Calculated properties

We ran r²SCAN+rVV10 on the reaction HfCl* + 3 F* → Hf vacancy + HfF3Cl(g) at a top Hf atom (originally bonded to 5 F and 1 O) on amorphous HfO2 with 6.7 F per nm² (1.19 nm² cell) (remark: not checked against measurements; one patch of a glass that a learned potential made; the surface is metastable, as it has a lower form) and found that its E_des of the etch product is 4.28 eV.
When the reaction Al(CH3)2* + F* → Al vacancy + AlF(CH3)2(g) at a top Al atom (originally bonded to 5 F) on five-coordinate site of α-AlF3(01-12) (in-plane supercell area: 1.92 nm2) is calculated with RPBE//r²SCAN+rVV10 (remark: not checked against measurements), the E_des of the etch product is 1.02 eV.
When the reaction Al(hfac)* + 2 F* → Al vacancy + AlF2(hfac)(g) at a top Al atom (originally bonded to 2 O and 2 F) on amorphous Al2O3 film surface carrying 7.2 fluorine atoms per nm² (in-plane supercell area: 1.11 nm2) is calculated with HSE06-D3(BJ)//r²SCAN+rVV10 (remark: not checked against measurements; one patch of a glass that a learned potential made; the surface is metastable, as it has a lower form), the E_des of the etch product is 2.83 eV.